Computed values

compound  space group  theory  result
CoZnSn  Cmcm  r2SCAN meta-GGA  Co spin moment magnitude (with SOC) 0.96 μ_B
Ba2Bi2CuMgF14  C2/c  r²SCAN+U  Cu spin moment magnitude (with SOC) 0.80 μ_B; net spin magnetisation including spin-orbit coupling 1.00 μB per formula unit